copper sulfide Cu₂S, (001) surface slab, thickness ~8 Å, Au replacing the outermost Cu atoms by DFT (LDA) -> electron affinity χ 4.23 eV